Simulation summary

| Crystal | Symmetry | Theory | Formation enthalpy [eV/atom] |
|---|---|---|---|
| hexagonal ZrCo₃Si₂ | P6/mmm, hexagonal | r²SCAN | -0.58 |
| triclinic CuTi(PO₄)₂ | P1, triclinic | r2SCAN+U | -2.41 |
| orthorhombic Pd₄PtZn₃ | Pmmm, orthorhombic | r²SCAN | -0.47 |
| hexagonal YCuSi | P6₃/mmc, hexagonal | r²SCAN | -0.74 |
| tetragonal Sr₅Al₃F₁₉ | I4/m, tetragonal | r²SCAN | -4.08 |
| monoclinic Pd₅IrSe₁₂ | C2/m, monoclinic | r2SCAN+rVV10 | -0.32 |
| trigonal TlCaVCl₆ | P312, trigonal | r2SCAN+U+rVV10 | -1.81 |
| Au2Am(SO4)4 | C2/m | r²SCAN | -1.38 |
| RhPt12In3 | P4/mmm | r²SCAN | -0.32 |
| tetragonal ordered Cs₀.₅Rb₀.₅CaBi | P4mm, tetragonal | r2SCAN+rVV10 | -0.90 |
| tetragonal Ca₂CrTaO₆ | I4/m, tetragonal | r2SCAN+U | -3.18 |
| monoclinic Co₄Ge₅ | P2₁/m, monoclinic | r²SCAN | -0.01 |
| monoclinic C₈H₁₅F₆N₂P | P2₁/m, monoclinic | r2SCAN+rVV10 | -0.78 |
| monoclinic Sr₂SnVO₆ | P2₁/c, monoclinic | r2SCAN+U | -2.73 |
| monoclinic MgPd₃Pt₂ | P2₁/m, monoclinic | r²SCAN | -0.35 |
| tetragonal SbF₅ | I4/m, tetragonal | r2SCAN+rVV10 | -2.44 |